Simulation summary

Within LAK on r2SCAN geometries, a Ga atom (bonded to 4 O; 3.45 Å from the defect) at interstitial H (charge -1; as H on metal; nearest metals In at 1.8 Å, In at 1.8 Å, Ga at 3.0 Å, Ga at 3.1 Å and In at 3.3 Å) in amorphous indium gallium oxide with an atomic In:Ga ratio of 2:1 (remark: such values missed their lab check; a learned potential made the glass; usually not the lowest form at this charge) is found to have a quadrupole coupling C_Q of ⁷¹Ga of -14.6 MHz.

A Ga atom (bonded to 4 O; 3.71 Å from the defect) at interstitial H (charge -1; as a hydroxyl; nearest metals Zn at 2.3 Å, Ga at 2.4 Å, Ga at 2.5 Å, Ga at 2.7 Å and Ga at 2.8 Å) in amorphous gallium zinc oxide with an atomic Ga:Zn ratio of 2:1 was studied in HSE06 on r2SCAN geometries (remark: such values missed their lab check; a learned potential made the glass; metals trap two of the electrons; includes a lasting rearrangement of the glass), where its quadrupole coupling C_Q of ⁷¹Ga equals 22.8 MHz.

Within r2SCAN meta-GGA, a Ga atom (bonded to 5 O; 3.90 Å from the defect) at interstitial H (charge -1; as H on metal; nearest metals Ga at 1.6 Å, Ga at 1.6 Å, Ga at 2.5 Å, Ga at 3.1 Å and Ga at 3.3 Å) in amorphous In-Ga-Zn-O (In:Ga:Zn = 1:4:1) (remark: such values missed their lab check; a learned potential made the glass; usually not the lowest form at this charge; includes a lasting rearrangement of the glass) is found to have a quadrupole coupling C_Q of ⁷¹Ga of 5.8 MHz and a field-gradient asymmetry η of 0.88.

Within LAK on r2SCAN geometries, a Ga atom (bonded to 4 O at 1.80 to 1.92 Å) in amorphous Ga-Zn oxide (Ga:Zn = 5:1) (defect-free, quenched sample 6) (remark: such values missed their lab check; a learned potential made the glass) is found to have a quadrupole coupling C_Q of ⁷¹Ga of -28.5 MHz.

Within LAK on r2SCAN geometries, a Ga atom (bonded to 4 O at 1.79 to 1.88 Å) in amorphous gallium zinc oxide with an atomic Ga:Zn ratio of 1:1 (quenched, defect-free, sample ID 4) (remark: such values missed their lab check; a learned potential made the glass) is found to have a quadrupole coupling C_Q of ⁷¹Ga of 14.9 MHz.

Within LAK on r2SCAN geometries, a Ga atom (bonded to 5 O at 1.86 to 1.97 Å) in amorphous Ga$_{2}$O$_{3}$ (a-Ga$_{2}$O$_{3}$) (quenched, defect-free, sample ID 8) (remark: such values missed their lab check; a learned potential made the glass) is found to have a quadrupole coupling C_Q of ⁷¹Ga of -18.3 MHz.

A Ga atom (bonded to 4 O; 3.22 Å from the defect) at an O vacancy holding one H (charge +1; as H on metal; the missing O was bonded to 1 In and 2 Ga; nearest metals Ga at 1.6 Å, In at 2.3 Å, Ga at 2.7 Å, Ga at 2.9 Å and Ga at 3.2 Å) in amorphous In-Ga oxide (In:Ga = 1:5) was studied in r2SCAN meta-GGA (remark: such values missed their lab check; a learned potential made the glass; includes a lasting rearrangement of the glass; the sign means little, as η is near 1), where its quadrupole coupling C_Q of ⁷¹Ga equals -17.5 MHz and its field-gradient asymmetry η equals 0.90.

Within r2SCAN with semicore states, a Ga atom (bonded to 4 O at 1.87 to 1.92 Å) in amorphous In-Ga oxide (In:Ga = 1:2) (defect-free, quenched sample 3) (remark: such values missed their lab check; a learned potential made the glass) is found to have a quadrupole coupling C_Q of ⁷¹Ga of -14.0 MHz.

Within r2SCAN with semicore states, a Ga atom (bonded to 5 O at 1.85 to 2.23 Å) in amorphous In-Ga-Zn-O (In:Ga:Zn = 2:3:1) (quenched, defect-free, sample ID 6) (remark: such values missed their lab check; a learned potential made the glass) is found to have a quadrupole coupling C_Q of ⁷¹Ga of -22.4 MHz.

A Ga atom (bonded to 5 O; 2.40 Å from the defect) at interstitial H (charge +1; as a hydroxyl; nearest metals Ga at 2.4 Å, Zn at 2.5 Å, Zn at 2.6 Å, Zn at 2.8 Å and Ga at 2.9 Å) in amorphous gallium zinc oxide with an atomic Ga:Zn ratio of 1:2 was studied in r2SCAN meta-GGA (remark: such values missed their lab check; a learned potential made the glass; includes a lasting rearrangement of the glass), where its quadrupole coupling C_Q of ⁷¹Ga equals -12.8 MHz and its field-gradient asymmetry η equals 0.29.

A Ga atom (bonded to 4 O; 3.17 Å from the defect) at an O vacancy holding one H (charge -1; as H on metal; the missing O was bonded to 1 In, 1 Ga and 1 Zn; nearest metals Ga at 1.8 Å, Zn at 2.1 Å, In at 2.6 Å, Zn at 3.0 Å and Ga at 3.2 Å) in amorphous In-Ga-Zn-O (In:Ga:Zn = 1:2:1) was studied in HSE06 on r2SCAN geometries (remark: such values missed their lab check; a learned potential made the glass; it may ionize in a larger cell; metals trap two of the electrons, and in HSE06 such forms are almost never as stable as charge +1), where its quadrupole coupling C_Q of ⁷¹Ga equals -13.1 MHz.